| compound | symmetry | case | theory | remark | result |
|---|---|---|---|---|---|
| tetragonal SrTiO3 | I4/mcm | Cr on Ti's site, charge +2 | r²SCAN | such values missed their lab check; metastable, as the same atoms form a lower defect | O 1s XPS binding energy shift from the pristine host (initial-state approximation, one atom 4.4 Å away from the defect center) 0.15 eV |
| rhombohedral barium metatitanate | - | tungsten in an interstitial position | G0W0@r2SCAN + r2SCAN relaxation energies | a lower state may be missing; spin-orbit coupling matters here, and is left out; less sure for a partly filled d or f shell; an unsure finite-size correction; the host's gap is unsure; the guest may have taken a host atom's site; not converged with the cell's size; not checked against measurements | (6+/5+) charge transition level above the VBM 2.27 eV |